With DFT-r2SCAN, we obtain for the Sr–Zn exchange defect in SrZnO2 [Pnma] (charge: 0) a formation energy of a close antisite pair of 2.64 eV.

Calculations on the Ge–Ni exchange defect in orthorhombic NiGe (charge: 0) with DFT-r2SCAN yield a formation energy of a close antisite pair of 2.62 eV.

Calculations on the Pt–Ti exchange defect in Ti3Pt [Pm-3n] (charge: 0) with DFT-r2SCAN yield a formation energy of a close antisite pair of 1.60 eV.

Calculations on Pm and Tm on each other's sites in Nd4PmTm3Se8 [R-3m] (charge: 0) with r²SCAN+rVV10 yield a formation energy of a close antisite pair of -0.05 eV.

Calculations on the Eu–Zr exchange defect in Eu5Zr3S12 [P-62m] (charge: 0) with DFT-r2SCAN yield a formation energy of a close antisite pair of 1.44 eV.

With DFT-r2SCAN, we obtain for the Mn–Sb exchange defect in Zr5MnSb3 [P-62m] (charge: 0) a formation energy of a close antisite pair of 0.23 eV.

With r²SCAN+rVV10, we obtain for the Bi–In exchange defect in Ba2BiInS5 [Cmc21] (charge: 0) a formation energy of a close antisite pair of 0.76 eV.

With DFT-r2SCAN, we obtain for the Ge–Mo exchange defect in A15 Mo3Ge (charge: 0) a formation energy of a close antisite pair of 2.91 eV.

With r²SCAN+rVV10, we obtain for Sb and Te on each other's sites in Ga4SnSb2Te [I-42m] (charge: 0) a formation energy of a close antisite pair of 0.14 eV.

With DFT-r2SCAN, we obtain for the Bi–In exchange defect in BiInO4 [Cmmm] (charge: 0) a formation energy of a close antisite pair of 0.68 eV.

With DFT-r2SCAN, we obtain for the Be–Cu exchange defect in Cu2BeGeS4 [I-42m] (charge: 0) a formation energy of a close antisite pair of 0.14 eV.

With DFT-r2SCAN, we obtain for the Al–Hf exchange defect in Hf5Al3N [P63/mcm] (charge: 0) a formation energy of a close antisite pair of 1.95 eV.

Calculations on the C–N exchange defect in Hf2(CN2)N2 [P-3m1] (charge: 0) with DFT-r2SCAN yield a formation energy of a close antisite pair of 2.74 eV.

With DFT-r2SCAN, we obtain for the Al–Mo exchange defect in MoFe4Al3 [P4/mmm] (charge: 0) a formation energy of a close antisite pair of 0.35 eV.

With DFT-r2SCAN, we obtain for the Ba–Sr exchange defect in Ba3SrN2F2 [Cm] (charge: 0) a formation energy of a close antisite pair of -0.01 eV.

With DFT-r2SCAN, we obtain for the Hf–Sc exchange defect in ScHf3C2S2 [P3m1] (charge: 0) a formation energy of a close antisite pair of -0.30 eV.

Calculations on the Nb–Si exchange defect in Ti3P-type Nb3Si [P42/n] (charge: 0) with DFT-r2SCAN yield a formation energy of a close antisite pair of 3.24 eV.

Calculations on the Ag–La exchange defect in LaAgTiO4 [P4/nmm] (charge: 0) with DFT-r2SCAN yield a formation energy of a close antisite pair of 1.31 eV.

With DFT-r2SCAN, we obtain for the Cu–Mg exchange defect in C15 MgCu2 (charge: 0) a formation energy of a close antisite pair of 1.23 eV.

Calculations on the Cu–Pd exchange defect in Y2Pd2Cu15 [R-3m] (charge: 0) with DFT-r2SCAN yield a formation energy of a close antisite pair of -0.03 eV.

With DFT-r2SCAN, we obtain for the Ga–Sc exchange defect in brownmillerite Sr2ScGaO5 (charge: 0) a formation energy of a close antisite pair of 1.01 eV.

With DFT-r2SCAN, we obtain for Co and Fe on each other's sites in FeCo7 [Fmmm] (charge: 0) a formation energy of a close antisite pair of -0.03 eV.

With r²SCAN+rVV10, we obtain for As and In on each other's sites in wurtzite InAs [P63mc] (charge: 0) a formation energy of a close antisite pair of 2.81 eV.

Calculations on the H–O exchange defect in wülfingite (Zn(OH)2) (charge: 0) with DFT-r2SCAN (remark: ends as another defect, in which an exchanged atom lies far from the site that it was given) yield a formation energy of a close antisite pair of 4.91 eV.